Computed values

Calculations on the Mg₄S₃Te (11-20) surface in P3m1 (10.4-Å-thick slab) with rSCAN yield a conduction band minimum below the vacuum level of 2.95 eV.

With PBEsol, we obtain for the wurtzite CdTe (11-20) surface (9.2-Å-thick slab) a conduction band minimum below the vacuum level of 3.74 eV. In experiments on CdTe (cubic, F-43m), the electron affinity is 4.28 eV.

Calculations on the CdHgSSe (11-20) surface in R3m (8.6-Å-thick slab) with PBE yield a conduction band minimum below the vacuum level of 4.66 eV.

With r2SCAN+D3(BJ), we obtain for a sheet of OSn in Pmn2₁ (layer count 1) a conduction band minimum below the vacuum level of 2.76 eV. In the lab, OSn (P4/nmm) shows an electron affinity of 3.8 eV (printed film about 4 nm thick, UPS).

With PBE+D3, we obtain for a sheet of Ga₂SeTe in P-3m1 (2 monolayers) a conduction band minimum below the vacuum level of 4.16 eV.

With LDA, we obtain for a sheet of BiSbSe₃ in R3m (layer count 1) a conduction band minimum below the vacuum level of 5.18 eV.

With PBE, we obtain for a sheet of Pt3Se2S4 a conduction band minimum below the vacuum level of 4.46 eV.

With PBE, we obtain for the zinc-blende AlAs (110) surface in F-43m (12.2-Å-thick slab) a conduction band minimum below the vacuum level of 4.29 eV. In the lab, AlAs (F-43m) shows an electron affinity of 3.56 eV.

With LDA, we obtain for a (001) film of O₂Si (slab thickness of about 9 Å) a conduction band minimum below the vacuum level of 4.53 eV.

With PBE, we obtain for the AsO₆PbSb (11-20) surface in P312 (5.2-Å-thick slab) a conduction band minimum below the vacuum level of 4.00 eV.

With PBEsol, we obtain for the Ge₃Sn (10-10) surface in P-3m1 (hydrogen-terminated film, 3.6 Å thick) a conduction band minimum below the vacuum level of 3.62 eV.

With revTPSS, we obtain for the 9R-SZn (11-20) surface (7.5-Å-thick slab) a conduction band minimum below the vacuum level of 3.13 eV. Experiment gives SZn (cubic, F-43m) an electron affinity of 3.9 eV (298 K).

With r2SCAN, we obtain for the hexagonal delafossite CuO₂Sc (11-20) surface (8.0-Å-thick slab) a conduction band minimum below the vacuum level of 1.73 eV.

Calculations on a sheet of AlGa₂In₃S₃Se₃ in Cm (layer count 1) with PBEsol+D3 (remark: doubtful) yield a conduction band minimum below the vacuum level of 4.18 eV.

Calculations on the (001) surface of TiO2 in Pnma (18.1 Å film) with PBEsol yield a conduction band minimum below the vacuum level of 3.99 eV. In the lab, TiO2 (phase not stated) shows an electron affinity of 4.2 eV (approximate, solar cell photoanode).

With PBE+D3(BJ), we obtain for the GeMgN₂ (11-20) surface in P3m1 (6.5-Å-thick slab) a conduction band minimum below the vacuum level of 3.82 eV.